Computed values

| formula | case | method | remark | result |
|---|---|---|---|---|
| amorphous SiO2 with 4.1 OH per nm² | surface O atom (bonded to H and Si, and to Nb of the adsorbate; level with the adsorbate-free surface's top heavy atom) beside the adsorbed product of the step O-H* + O-NbF4* → (O)2NbF3* + HF (earlier: NbF5 monomer binds at O-H and loses F as HF), coverage 0.69 per nm² | r2SCAN+rVV10 | one small patch, and a learned potential made the glass; the surface is metastable, as it has a lower form; the product may have lower forms | r(O-H) 0.96 Å; r(O-Si) 1.67 Å; length of the O-Nb bond to the adsorbed species 2.36 Å |
| hydroxylated hexagonal La2O3(0001), with 10.0 OH per nm² | surface O atom (bonded to H and 3 La; donating an H bond to O; 0.1 Å below the adsorbate-free surface's top heavy atom) beside the adsorbed product of the step O-H* + O-Hf(C5H5)(NMe2)2* → (O)2Hf(C5H5)(NMe2)* + HNMe2 (earlier: HfCp(NMe2)3 binds at O-H and loses NMe2 as HNMe2), coverage 0.83 per nm² | r2SCAN+rVV10 | one of several forms of this termination; the surface is metastable, as it has a lower form; the product may have lower forms | r(O-H) 0.97 Å; minimum O–La bond length 2.48 Å; largest bonded O–La distance 3.13 Å; H···O distance as donor D in D–H···O 2.18 Å |
| clean wurtzite ZnO(10-10) | surface O atom (bonded to H and 3 Zn; level with the adsorbate-free surface's top heavy atom) beside reacted acetic acid (split into C2H3O2 (on Zn) and H (on O)), coverage 0.75 per nm² | r2SCAN+rVV10 | other products may be lower | r(O-H) 0.96 Å; minimum O–Zn bond length 2.02 Å; largest bonded O–Zn distance 2.07 Å |